First-principles data

Calculations on ZrSrTeO₆ [P312] with HLE17 yield a strong-absorption onset (α = 10 μm⁻¹) of 4.353 eV, a reflectivity R(λ = 589 nm) of 9.425 %, a RI at 589 nm of 1.886, an extinction coefficient κ (λ = 589 nm) of 0.000, a RI at 193 nm of 2.020 and an extinction coefficient κ (λ = 193 nm) of 0.526.
Calculations on wurtzite-stannite copper zinc silicon selenide (at a pressure of 2 GPa) with LDA yield a strong-absorption onset (α = 10 μm⁻¹) of 2.242 eV, a reflectivity R(λ = 589 nm) of 31.81 %, a RI at 589 nm of 3.549, an extinction coefficient κ (λ = 589 nm) of 0.356, a RI at 193 nm of 1.970 and an extinction coefficient κ (λ = 193 nm) of 2.151.
With r2SCAN, we obtain for Ga₂ZnS₂TeSe [P1] a strong-absorption onset (α = 10 μm⁻¹) of 2.801 eV, a reflectivity R(λ = 589 nm) of 25.16 %, a RI at 589 nm of 3.013, an extinction coefficient κ (λ = 589 nm) of 0.035, a RI at 193 nm of 2.197 and an extinction coefficient κ (λ = 193 nm) of 2.160.
Calculations on ordered YGa₂Sc₀.₅Al₀.₅N₄ [Amm2] (uniaxial strain ε = -2% along [001]) with r2SCAN yield a strong-absorption onset (α = 10 μm⁻¹) of 3.512 eV, a reflectivity R(λ = 589 nm) of 20.48 %, a RI at 589 nm of 2.653, an extinction coefficient κ (λ = 589 nm) of 0.001, a RI at 193 nm of 2.318 and an extinction coefficient κ (λ = 193 nm) of 1.774.